DFT results

Q: What does OFR2 give for Cs4Mg2Zn2As3P in Fmm2 (remark: doubtful: it includes the strain energy of another functional's geometry)?
A: The ΔE_f is -0.61 eV atom⁻¹.

Task: estimate the BEEF-vdW result for ZnCuLa4 in No. 123.
Answer: V/N 30.0 Å³ per atom

Task: estimate the DFT (r2SCAN) result for ordered Sn0.5Si2Ge0.5C2 in No. 8.
Answer: near-Fermi-level density of states (DOS, window half-width ≈ 0.2 eV) 0.079 states/eV per atom

Q: What does PET-OMAD-S (machine-learned potential) give for Al3WTi2 in No. 164?
A: The Hill shear modulus is 54.98 GPa, the E_VRH is 144.9 GPa, the elastic stiffness coefficient c11 is 229.4 GPa, the elastic stiffness coefficient c12 is 127.4 GPa, the elastic stiffness coefficient c13 is 37.71 GPa and the elastic stiffness coefficient c33 is 332.4 GPa.